When TiSn3Se8 (P-3m1) (-1% [1-100] uniaxial strain) is calculated with PBE+D3(BJ), the energy relative to the unstrained structure is 0.743 meV per atom and the σ (uniaxial, tension positive) is -0.963 GPa.
We ran MEAM (force field) on Ni3Al4 (C2/m) (under uniaxial strain of +1% in the [010] direction, other dimensions fixed) (remark: doubtful: it relaxed to a cell whose proportions differ from the given one's by over 8%) and found that its energy relative to the unstrained structure is 0.716 meV per atom and its σ (uniaxial, tension positive) is 1.641 GPa.
When moganite (SiO2) (C2/c) (+1% [001] uniaxial strain) is calculated with non-SCC DFTB (tight binding), the energy relative to the unstrained structure is 0.197 meV per atom and the σ (uniaxial, tension positive) is 0.498 GPa.
When double perovskite Ba2CaWO6 (Fm-3m) (biaxial ε∥ = +1.6%, (001) plane) is calculated with PET-MAD-S 1.6 (machine-learned potential), the energy relative to the unstrained structure is 6.027 meV per atom and the average in-plane normal stress (+ tensile, − compressive) is 3.991 GPa.
When TiAl2 (Cmmm) (+2.25% [001] uniaxial strain) is calculated with MEAM (force field), the energy relative to the unstrained structure is 3.165 meV per atom and the σ (uniaxial, tension positive) is 2.819 GPa.
We ran DFT (PBEsol) on TaNb3P4 (C2) (+2% [100] uniaxial strain) and found that its energy relative to the unstrained structure is 7.183 meV per atom and its σ (uniaxial, tension positive) is 7.580 GPa.
We ran MACE-MPA-0 (machine-learned potential) on Au3In5Sn3Sb (Amm2) (-0.75% biaxial strain in the (001) plane) and found that its energy relative to the unstrained structure is 0.514 meV per atom and its average in-plane normal stress (+ tensile, − compressive) is -0.407 GPa.
When In2GaAlN4 (I-4) (+3% shear strain between [100] and [001]) is calculated with GFN1-xTB (tight binding), the energy relative to the unstrained structure is 2.062 meV per atom and the tangential stress is 1.505 GPa.
We ran PET-OMat-S (machine-learned potential) on FeNiB2 (Amm2) (biaxial ε∥ = +0.5%, (001) plane) and found that its energy relative to the unstrained structure is 0.538 meV per atom and its average in-plane normal stress (+ tensile, − compressive) is 2.103 GPa.
When Zn3TeO6 (R3) (biaxial ε∥ = -1.2%, (0001) plane) is calculated with SevenNet-l3i5 (machine-learned potential), the energy relative to the unstrained structure is 3.126 meV per atom and the average in-plane normal stress (+ tensile, − compressive) is -3.743 GPa.
When 4H-ZnS (P63mc) (biaxial ε∥ = -3%, (0001) plane) is calculated with PET-MAD-S 1.6+D3(BJ) (machine-learned potential), the energy relative to the unstrained structure is 17.69 meV per atom and the average in-plane normal stress (+ tensile, − compressive) is -5.095 GPa.
When a sheet of SnS2 (+0.8% uniaxial strain along a shortest lattice vector) is calculated with DFT (PBE), the energy relative to the unstrained structure is 0.388 meV per atom and the uniaxial stress (tension positive) is 0.499 N/m.
We ran PET-MAD-S 1.6 (machine-learned potential) on Hf3NbC2N2 (Cm) (-3% [001] uniaxial strain) and found that its energy relative to the unstrained structure is 11.79 meV per atom and its σ (uniaxial, tension positive) is -10.60 GPa.
We ran rVV10 on GaGe2SbTe5 (P3m1) (+0.75% biaxial strain in the (0001) plane) and found that its energy relative to the unstrained structure is 0.570 meV per atom and its average in-plane normal stress (+ tensile, − compressive) is 0.468 GPa.
We ran DFT (r2SCAN) on SnSi3 (Pmn21) ([010]–[100] shear strain: +3.6%) and found that its energy relative to the unstrained structure is 3.750 meV per atom and its tangential stress is 1.430 GPa.
We ran SevenNet-l3i5+D3(BJ) (machine-learned potential) on SrSbSe2F (P4/nmm) (biaxial ε∥ = +1.2%, (001) plane) and found that its energy relative to the unstrained structure is 2.401 meV per atom and its average in-plane normal stress (+ tensile, − compressive) is 1.328 GPa.